We ran PET-OMat-S (machine-learned potential) on ordered GaSe$_{0.75}$S$_{1.25}$ (space group P1) ((001) plane strained biaxially by +2.4%) and found that its cell volume per atom is 26.1 Å³/atom.